compound & symmetry & method & remark & result & experimental value \\
\hline
L12 YPt3 & Pm-3m & r2SCAN & - & cohesive energy 6.35 eV per atom & - \\
TaCl5 & C2/m & PBE & it relaxed far from the starting structure & energy of formation -1.41 eV/atom & formation enthalpy -858 kJ/mol, or -1.48 eV/atom (monoclinic) \\
gallium antimonide-I & - & r2SCAN+rVV10 & - & cohesive energy 3.12 eV per atom & cohesive energy 3 eV per atom (zincblende) \\
CsCl-type rhodium aluminide & - & PBE & - & volume 13.5 Å³/atom & - \\